DFT results

Compound & Symmetry & System & Functional & Remark & Formation energy [eV/atom] \\
\hline
S4 Se2 Ti3 & P3m1, trigonal & - & r2SCAN+D3(BJ) & - & -1.3 \\
As5 Ga1 In4 & I$\bar{4}$, tetragonal & - & r2SCAN & - & -0.4 \\
phosphorus(V) iodide & P4/nmm, tetragonal & - & rev-vdW-DF2 & - & -0.3 \\
MgPbBi2 & P4/mmm & - & LDA & - & -0.1 \\
Ca2 Pt1 & Fm$\bar{3}$m, cubic & - & RPA@r2SCAN & doubtful: it includes the strain energy of another functional's geometry & -0.7 \\
Mg4 Mo2 N1 & I4/mmm, tetragonal & - & TM & - & 0.4 \\
Hg1 Mg2 Te4 Zn1 & P3m1, trigonal & - & PBEsol & - & -0.5 \\
Ga4SnSb2Te & Fmm2 & Fmm2 order & PBEsol & - & -0.1 \\
O5 Sr4 Zn1 & I4, tetragonal & - & AM05 & doubtful: it includes the strain energy of another functional's geometry & -2.5 \\
Ag4 Au5 Pd1 & P2/m, monoclinic & - & PET-OMat-S (machine-learned potential) & - & -0.1 \\
Ba1 Se3 V1 & Pm$\bar{3}$m, cubic & - & r2SCAN-L & doubtful: it includes the strain energy of another functional's geometry & -1.2 \\
CGeSi & P-3m1 & - & HSE06 & - & 1.3 \\
S5 Se1 Te1 Zn7 & R3m, rhombohedral & - & AM05 & doubtful: it includes the strain energy of another functional's geometry & -0.6 \\
Ag2 Si2 Zn1 & C2/m, monoclinic & - & r2SCAN & - & 0.3 \\
N1 P1 V3 & I4/mcm, tetragonal & - & mBEEF & doubtful: it includes the strain energy of another functional's geometry & -0.8 \\
Al1 Ge1 P1 & P3m1, trigonal & - & r2SCAN & - & -0.4 \\
As2 Sb2 Ta1 Zr3 & P$\bar{6}$m2, hexagonal & - & HSE06 & doubtful: it includes the strain energy of another functional's geometry & -0.9 \\
C8 Si4 Ta1 Zr3 & P1, triclinic & - & r2SCAN & doubtful: it includes the strain energy of another functional's geometry & -0.2 \\
hafnium germanate & Pmmn, orthorhombic & - & r2SCAN & - & -2.6 \\
As1 Li6 P1 & P$\bar{6}$m2, hexagonal & - & r2SCAN & - & -0.8 \\
tristrontium tungstate & C2/m, monoclinic & - & MS2 & doubtful: it includes the strain energy of another functional's geometry & -2.8 \\
Cd1 Hg2 Te3 & P$\bar{3}$m1, trigonal & - & PBEsol+D3(BJ) & - & -0.1 \\
Cr1 Pt4 & I4/m, tetragonal & - & SevenNet-l3i5 (machine-learned potential) & not the ground state & -0.2 \\
In2TaNbO8 & P2 & - & LDA & doubtful: it includes the strain energy of another functional's geometry & -2.7 \\
La4GeP2Se & Imma & - & SG4 & doubtful: it includes the strain energy of another functional's geometry & -1.5 \\
Bi1 Hf1 Sc1 & P4/nmm, tetragonal & - & r2SCAN & - & -0.5 \\
Ag3 Au4 Co2 In1 & Amm2, orthorhombic & - & SevenNet-l3i5 (machine-learned potential) & not the ground state & 0.1 \\
Al1 Ti2 W1 & P4/mmm, tetragonal & - & PET-MAD-S 1.6 (machine-learned potential) & - & -0.3 \\
Hf3Sn5C4S2O2 & Pm & - & SCAN+rVV10 & doubtful: it includes the strain energy of another functional's geometry & -0.5 \\
Cu1 Mo1 Pd1 Pt1 & F$\bar{4}$3m, cubic & - & PBEsol & - & 0.1 \\
F4 Li2 Mg1 & Cmmm, orthorhombic & - & HSE06 & - & -3.3 \\
YPo & P63/mmc & - & HSE06 & - & -1.2 \\